Formula; Space group; Functional; Remark; Result
TiTa3C; P2_1/m, #11; DFT-r2SCAN; -; "calculated density 12.99 g/cc; formation energy ΔEcp relative to the most competing phases 71 meV per atom; E_coh per atom 7.61 eV/atom; total density of states (TDOS) at EF 0.80 per eV per atom"
W3Re2B4C3; R3m, #160; DFT-r2SCAN; -; "calculated density 14.34 g/cc; formation energy ΔEcp relative to the most competing phases 75 meV per atom; E_coh per atom 7.46 eV/atom; total density of states (TDOS) at EF 0.18 per eV per atom"
Ca4Y4Mn2Fe2GaZr3O24; Cc; DFT-r2SCAN; -; V/N 11.7 Å3/atom
GdBrCl; P6_3mc, #186; r²SCAN+rVV10; the magnetic order is undecided; magnetization M 2.67 μB/atom